r2SCAN+rVV10 gives the (1-10) surface plane of calcium dihydrogen phosphate (P-1) a specific surface energy of 0.57 J/m^2.

DFT-r2SCAN gives the (10-17) surface plane of UHf4C5 (R-3m) a specific surface energy of 2.18 J/m^2.

DFT-r2SCAN predicts that the (0001) surface of Zr4PbC3 (R-3m) has a specific surface energy of 1.47 J/m^2.

DFT-r2SCAN predicts that the (101) surface plane of Ba3TiNb4O15 (Pc) has a specific surface energy of 0.97 J/m^2.

DFT-r2SCAN gives the (101) surface plane of ditantalum silicide (I4/mcm) a specific surface energy of 2.78 J/m^2.

r2SCAN+rVV10 gives the (101) surface plane of V8Sn (I4/mmm) a specific surface energy of 2.62 J/m^2.

DFT-r2SCAN gives the (102) surface plane of W2AlSi3 (P4mm) a specific surface energy of 2.41 J/m^2.

DFT-r2SCAN predicts that the (201) surface plane of ScCoSn (Pnma) has a specific surface energy of 1.44 J/m^2.